First-principles data

ordered Mo2Ga0.5Al0.5C [P-6m2] by r²SCAN → width of the hyperbolic frequency range 0.00 eV, average interband contribution to Im(ε) in the 800–2500 nm range 28
Nb3Rh2In3 [P-62m] by r²SCAN → bulk modulus K 161 GPa
Rh2Zn2Si [P4/mbm] by r²SCAN → ω_p 4.93 eV, root-mean-square Fermi velocity 5.67 ×10⁵ m/s, ρλ 12.7 ×10⁻¹⁶ Ω m², minimum unscreened plasma frequency 3.77 eV, plasma frequency along the direction where it is highest 6.67 eV, best-axis ρλ 7.26 ×10⁻¹⁶ Ω m²
ZrRhZn [Cmcm] by r²SCAN → absorptive part of the interband relative permittivity at 3 eV 18, absorptive part of the interband relative permittivity at 5 eV 11